DFT results

Task: estimate the optB88-vdW result for a calcium dopant on a strontium site (8-fold site) in Sr3PdP4 (strontium palladium phosphide) in Immm (1-in-12 replacement) (remark: doubtful: it includes the strain energy of another functional's geometry).
Answer: substitution energy 0.3 eV

Q: What does r2SCAN give for a (0 0 1) slab of Mn2Fe intermetallic in C2/c (3.9 Å slab)?
A: The surface energy is 2.9 J/m².

Task: estimate the PBEsol result for Rh substituting for Fe in RbFe2Te3 in C2221 (1 in 8).
Answer: substitution energy -0.2 eV

Task: estimate the r2SCAN result for a (10-10) slab of Mn3Ga intermetallic in P6_3/mmc (4.4 Å slab) (remark: not the ground state; doubtful).
Answer: work function 4.8 eV

Q: What does PBEsol give for a germanium dopant on a tellurium site in NiAs-type magnesium telluride in P6_3/mmc (1-in-24 replacement)?
A: The net spin moment of the cell is 2 μB and the largest spin moment on one atom is 0.634 μB.

Q: What does SevenNet-l3i5 (machine-learned potential) give for Fe substituting for Ga (next to 3 As and 1 P) in Ga3Al2P2As3 in C2 (1 in 9)?
A: The substitution energy is 1.5 eV.

Task: estimate the r2SCAN result for rhodium at a substitutional site in silicon-III (1-in-64 replacement) (remark: doubtful).
Answer: substitution energy -0.4 eV

Task: estimate the vdW-DF-cx result for Ba2Sr2Ca3 intermetallic in R-3m.
Answer: density of states within about 0.4 eV of the Fermi level 1.467 states/eV per atom

Q: What does HSE06 give for a neutral Ar interstitial in KNaIn2I4 in P2/m (32-atom cell)?
A: The computed widest gap near the Fermi level is 2.822 eV and the computed gap between filled and empty levels is 2.822 eV.

Task: estimate the PBEsol+SOC result for the (111) surface of Co3Pd in Pm-3m (4.1 Å film).
Answer: work function 5.1 eV

Q: What does r2SCAN give for SrMgAl3Si (strontium magnesium aluminum silicide) in P3m1?
A: The density is 2.842 g/cm³, the mean distance to the nearest neighbour is 2.808 Å, the lattice constant a is 4.567 Å, the lattice constant c is 7.145 Å, the mean distance from Si to its 7 nearest neighbours is 2.806 Å and the mean distance from Al to its 7 nearest neighbours is 2.790 Å.

Q: What does TM give for a neutral oxygen vacancy in Sr2MoAlO6 (strontium molybdenum aluminum oxide) in Fm-3m (relative to the pure elements, supercell of 40 atoms) (remark: doubtful: it includes the strain energy of another functional's geometry)?
A: The formation energy is 5.7 eV.

Task: estimate the HSE12s result for the (110) surface of HfRu2Ge in Fm-3m (8.8 Å film).
Answer: computed band gap 0.0 eV

Q: What does HSE06 give for a (1 1 0) slab of Rh3Pd intermetallic in P4/mmm (3.8 Å slab)?
A: The density of states within about 0.2 eV of the Fermi level is 1.202 states/eV per atom.

Task: estimate the PET-OMat-S (machine-learned potential) result for La3FeGa3Ge2 (lanthanum iron gallium germanide) in P-62m.
Answer: formation energy -0.6 eV per atom

Q: What does r²SCAN+D3(BJ) give for Hf2Sn2S3Se5 in P3m1?
A: The lattice constant a is 3.735 Å and the lattice constant c is 24.47 Å.